Simulation summary

free-standing (110) slab of tetragonal (P42/nmc) ZrO<sub>2</sub> with 6 cation layers, Miller indices referred to a 3.6 × 3.6 × 5.2 Å cell, NH substituted for O, 1 per 26 Å² surface cell on each side | HSE06 on r2SCAN+rVV10 geometries (remark: not checked against measurements) | relative energy of the parent bulk polymorph, referenced to bulk monoclinic P21/c 95.3 meV per cation
pre-reaction complex for the gas-phase abstraction reaction IrH(CO)<sub>4</sub> + H → Ir(CO)<sub>4</sub> + H<sub>2</sub>, S = 1/2 | r2SCAN-D4//ωB97X-D3(BJ) (remark: not checked against measurements; strong spin-orbit coupling is left out) | enthalpy change from the free reactants at 298 K 0.1 kJ/mol
anatase TiO<sub>2</sub>(001) surface hydroxylated with 4.7 singly coordinated (terminal) OH per nm², reaction OH* + EtSH → SEt* + H2O (surface group's replacement), 1.28 nm² slab cell | transition-state theory on RPBE//r2SCAN+rVV10 (remark: not checked against measurements; the barrier may be largely the molecule's release from another site; the products lie above the transition state) | log rate (base 10, s⁻¹ per free site) with the gas at 1 Torr as the initial state, at 100 °C -16.6 | log rate (base 10, s⁻¹ per free site) with the gas at 1 Torr as the initial state, at 200 °C -12.9 | log rate (base 10, s⁻¹ per free site) with the gas at 1 Torr as the initial state, at 300 °C -10.5 | log rate (base 10, s⁻¹ per free site) with the gas at 1 Torr as the initial state, at 400 °C -8.7
solution reaction HCl + Hf(OH)<sub>3</sub>(NHHf(OH)<sub>3</sub>) → Hf(OH)<sub>3</sub>(NH<sub>2</sub>) + HfCl(OH)<sub>3</sub> (solvent: water), 1 M in pure H2O, no dissociation, no explicit solvent waters | LC-ωPBE-D3(BJ)/SMD//B3LYP-D4 (remark: checked against only a few measurements) | free energy of reaction ΔG<sub>r</sub> (T = 25 °C) -99.0 kJ/mol
wurtzite GaN with Y on 8.33% of the cation sites, (0001) film at +2% biaxial strain, one quasi-random Ga44Y4N48 cell | r2SCAN+rVV10 | crystal volume per cation-sublattice site 24.20 Å³ | lattice constant ratio (c/a) 1.560 | average internal structural parameter u 0.3855 | in-plane film stress, averaged over the two in-plane directions (tensile > 0) 7.2 GPa
wurtzite SiC, 180° domain wall, (31-40) wall plane, stepped IDB* (a kink each 3½ cells), propagating through movement of those kinks, under -2% c-plane biaxial strain | HSE06 on r2SCAN+rVV10 geometries (remark: not checked against measurements) | domain-wall energy 589.7 mJ/m² | areal energy barrier for rigid domain-wall motion by one step 317.9 mJ/m²
calcium-doped ZrO<sub>2</sub>, antipolar orthorhombic phase (Pbca), 3.12% of cation sites doped, 1.56% of oxygen sites vacant as compensation, Zr<sub>31</sub>CaO<sub>63</sub> SQS supercell, one configuration, matched to the polar phase's (001) plane at +1% biaxial strain, own lowest-energy orientation | HSE06 on r2SCAN+rVV10 geometries (remark: not checked against measurements) | highest occupied level relative to that of the polar Pca2_1 film, aligned at the anions -0.11 eV | conduction band minimum relative to that of the polar Pca21 film (aligned at the anions) 0.13 eV
reaction Ta((CH3)3CN)(N(CH3)2)2(NH)* → Ta((CH3)3CN)(N(CH3)2)2* + NH* on N-terminated ε-TaN(10-11) | rev-vdW-DF2 (remark: this method missed its lab check) | E<sub>TS</sub> − E<sub>IS</sub>, with the adsorbed reactant as initial state 0.63 eV
H-transfer step from adsorbed CH<sub>3</sub>CH<sub>2</sub>CH<sub>3</sub> to the Mo(110) surface, CH<sub>3</sub>CH<sub>2</sub>CH<sub>3</sub>* → CH<sub>3</sub>CH<sub>2</sub>CH<sub>2</sub>* + H* | RPBE//rev-vdW-DF2 (remark: the reactant is unbound in this method, so this means little) | E<sub>TS</sub> − E<sub>IS</sub>, with the adsorbed reactant as initial state 1.03 eV
free-standing (112) slab of tetragonal (P42/nmc) HfO<sub>2</sub> with 6 cation layers, indices based on a 3.6 × 3.6 × 5.2 Å unit cell, bare surfaces, symmetry preserved | one-shot HSE06 on r2SCAN+rVV10 orbitals and geometries (remark: this method missed its lab check; keeps its phase only while its symmetry is held; the k-mesh can miss a band edge) | mean bulk-based ionization potential (IP) of the top and bottom surfaces 7.06 eV
layer of PhEt(ads) on Ru(0001), 1.02 nm² cell, PhEt: ethylbenzene | optB88-vdW//rev-vdW-DF2 (remark: not checked against measurements; a forced packing, past saturation) | ΔE<sub>ads</sub> per adsorbate (mean, 3.9 nm^-2, negative = exothermic) -0.60 eV
gas-phase reaction AlCl2(OMe) → AlHCl2 + HCHO | r2SCAN-D4//PBE0-D3(BJ) (remark: not checked against measurements; the saddle lies below the separated products) | one-step enthalpic barrier at 298 K 173.8 kJ/mol